| compound | symmetry | functional | result |
|---|---|---|---|
| triclinic C26H34N4 | P-1, No. 2 | r2SCAN+rVV10 | hole eff. mass (10° from [1−10]) 1.3 m_0; hole effective mass m_h* at 22° from [100] 1.5 m_0 |
| tetragonal AmTe2O5Br | I4/mmm, No. 139 | r2SCAN+rVV10 | basal-plane hole effective mass 1.9 m_0 |
| orthorhombic LiVN2 | Pna21, No. 33 | r²SCAN | c-axis hole mass m_h,c 1.1 m_0; hole effective mass along b 1.4 m_0; a-axis hole mass m_h,a 4.6 m_0 |
| monoclinic Rb2Cd2Se2S | C2/m, No. 12 | r2SCAN+rVV10 | hole effective mass along b 0.48 m_0; valence-band hole effective mass at an angle of 19° to the reciprocal axis c* 3.0 m_0 |
| orthorhombic Rb2PtBrCl3 | Amm2, No. 38 | r2SCAN+rVV10 | a-axis hole mass m_h,a 3.0 m_0; hole effective mass along b 42 m_0 |
| BOS | P1 | r2SCAN+rVV10 | hole effective mass m_h* at 18° from [100] 0.62 m_0; hole effective mass at 19° from the normal to the ac plane 0.74 m_0; valence-band hole effective mass at an angle of 4° to the reciprocal axis c* 1.9 m_0 |
| tetragonal FeOF | I41/a, No. 88 | r2SCAN+U | basal-plane hole effective mass 3.6 m_0; c-axis hole mass m_h,c 2.2 m_0 |
| triclinic Fe3Cr2Sb(PO4)6 | P1, No. 1 | r2SCAN+U | hole eff. mass (6° from [101]) 3.5 m_0; hole eff. mass (14° from [10−1]) 33 m_0 |
| CuWO4 | P21/c | r²SCAN | m*_h (∥ [101]) 3.8 m_0; hole eff. mass (2° from [10−1]) 11 m_0; hole effective mass along b 12 m_0 |
| BiSbO4 | P21/c | r²SCAN | hole eff. mass (5° from [101]) 0.74 m_0; hole effective mass along b 0.94 m_0; hole eff. mass (3° from [10−1]) 5.8 m_0 |
| K3AgO2 | Pnnm | r²SCAN | a-axis hole mass m_h,a 13 m_0; hole effective mass along b 14 m_0; c-axis hole mass m_h,c 23 m_0 |
| Ba3MgSi2O8 | P-3 | r²SCAN | basal-plane hole effective mass 18 m_0; c-axis hole mass m_h,c 2.2 m_0 |
| monoclinic AuScS2 | P2/c, No. 13 | r²SCAN | c-axis hole mass m_h,c 0.33 m_0; hole effective mass perpendicular to the bc plane 1.1 m_0; hole effective mass along b 1.2 m_0 |
| Rb2Y2SnO6 | C2/m | r²SCAN | hole effective mass along b 2.1 m_0; hole eff. mass (19° from [10−1]) 2.8 m_0; hole eff. mass (9° from [101]) 11 m_0 |
| orthorhombic K2AgBi | Cmcm, No. 63 | r2SCAN+rVV10 | c-axis hole mass m_h,c 1.7 m_0; a-axis hole mass m_h,a 1.9 m_0; hole effective mass along b 2.0 m_0 |
| monoclinic K2Sr3Br8 | C2/m, No. 12 | r2SCAN+rVV10 | effective hole mass along a direction tilted 6° from the normal to the b–c plane 5.1 m_0; hole effective mass along b 8.5 m_0; m_h* (6° from c) 29 m_0 |